trimanganese silicide (Mn₃Si) (Pm3̄n), lattice parameters set to Mo₃Si values
functional: HISS
remark: doubtful
min. optical phonon freq. at Γ (imag. as negative): 93.48 1/cm